Computed values

Q: What does HSE06 give for cuprous hexafluoroantimonate in R$\bar{3}$?
A: The highest spin moment of any atom is 0.080 μ_B.

Task: estimate the HSE06 result for AgFe$_{2}$GaTe$_{4}$ in Fmm2 (remark: not the ground state).
Answer: highest spin moment of any atom 3.559 μ_B

Q: What does PBEsol give for TaNb$_{2}$MoCo$_{8}$ in P3m1 (at p = 10 GPa) (remark: doubtful)?
A: The highest spin moment of any atom is 0.134 μ_B.

Q: What does HSE06 give for Na$_{2}$TiFCl$_{4}$ in P4/mmm?
A: The highest spin moment of any atom is 0.881 μ_B.